{"compound": "dehydrated amorphous SiO₂ surface exposing strained silicon atoms and bearing 1.4 free OH groups per square nanometer", "system": "C atom (bonded to 3 H and C) of intact adsorbed Si(nPr)(OMe)3, coverage 0.69 per nm²", "method": "r²SCAN ΔSCF on r²SCAN+rVV10 geometries", "remark": "not checked against measurements; one small patch, and a learned potential made the glass; the surface is metastable, as it has a lower form", "core-level C 1s binding-energy shift (relative to C bonded to 3 H and C in gaseous Si(nPr)(OMe)3) [eV]": 0.58, "initial-state part of the C 1s shift (relative to C bonded to 3 H and C in gaseous Si(nPr)(OMe)3) [eV]": 1.13, "final-state (screening) part of the C 1s shift (relative to C bonded to 3 H and C in gaseous Si(nPr)(OMe)3) [eV]": -0.55}
{"compound": "fluorinated monoclinic HfO2(001), with 7.6 bridging F per nm²", "system": "C atom (in C3H9Si; bonded to 3 H and Si; C-Si 1.86 Å; one of 2 alike) of reacted SiMe3Cl (split into C3H9Si (on O) and Cl (on Hf)), coverage 0.95 per nm²", "method": "HSE06 ΔSCF on r²SCAN+rVV10 geometries", "remark": "not checked against measurements; one of several forms of this termination; the surface is metastable, as it has a lower form; other products may be lower", "core-level C 1s binding-energy shift (relative to C bonded to 3 H and Si in gaseous SiMe3Cl) [eV]": -0.81}
{"compound": "(0001) face of ruthenium with 25% of its hcp hollows filled by oxygen in a 2×2 superstructure", "system": "C atom (bonded to 2 H and C, and to Ru of the surface; one of 2 alike) of intact adsorbed C2H4, coverage 0.99 per nm²", "method": "RPBE ΔSCF on r²SCAN+rVV10 geometries", "remark": "not checked against measurements", "core-level C 1s binding-energy shift (relative to C bonded to 2 H and C in gaseous C2H4, after adding the adsorbate-free surface's work function) [eV]": -2.25}
{"compound": "bare Mo(110)", "system": "C atom (bonded to 2 H and C, and to 3 Mo of the surface) of intact adsorbed C2H4, coverage 0.89 per nm²", "method": "RPBE ΔSCF on r²SCAN+rVV10 geometries", "remark": "not checked against measurements; at best metastable, as a reacted form is lower", "core-level C 1s binding-energy shift (relative to C bonded to 2 H and C in gaseous C2H4, after adding the adsorbate-free surface's work function) [eV]": -1.98}
{"compound": "amorphous Al2O3 with 7.2 OH per nm²", "system": "C atom (bonded to H, O and 2 C) of intact adsorbed AlMe2(OiPr), coverage 0.90 per nm²", "method": "HSE06 ΔSCF on r²SCAN+rVV10 geometries", "remark": "not checked against measurements; one small patch, and a learned potential made the glass; the surface is metastable, as it has a lower form; a bond of the surface opens", "core-level C 1s binding-energy shift (relative to C bonded to H, O and 2 C in gaseous AlMe2(OiPr)) [eV]": -0.22}